TaMoTe4 (Pmn21)
functional: r2SCAN+rVV10
total magnetic moment per atom: 0.0 μ_B/atom

PoO2 (polonium dioxide) (Pbcn, No. 60)
functional: r²SCAN
total magnetic moment per atom: 0.0 μ_B/atom

Li2MnP2 (I-42d, No. 122)
functional: r²SCAN
total magnetic moment per atom: 0.6 μ_B/atom

LuMgPd (P-62m, No. 189)
functional: r²SCAN
total magnetic moment per atom: 0.0 μ_B/atom

AgTmGe2S4 (Cm, No. 8)
functional: r2SCAN+rVV10
remark: 4f moments left out
total magnetic moment per atom: 0.0 μ_B/atom

ScNi4SnH (F-43m, No. 216)
functional: r²SCAN
remark: the magnetic order is undecided
total magnetic moment per atom: 0.1 μ_B/atom

ZnTe (R3m)
functional: r²SCAN
total magnetic moment per atom: 0.0 μ_B/atom

Cs2AuSn2 (Cmcm, No. 63)
functional: r²SCAN
total magnetic moment per atom: 0.0 μ_B/atom

Cd2ZnBr6 (Cm, No. 8)
functional: r2SCAN+rVV10
total magnetic moment per atom: 0.0 μ_B/atom

Tl3PO3S (P63, No. 173)
functional: r2SCAN+rVV10
total magnetic moment per atom: 0.0 μ_B/atom

LiMgBe4 (F-43m, No. 216)
functional: r²SCAN
total magnetic moment per atom: 0.0 μ_B/atom

tetradymite-type Bi2Te2Se
functional: rev-vdW-DF2
total magnetic moment per atom: 0.0 μ_B/atom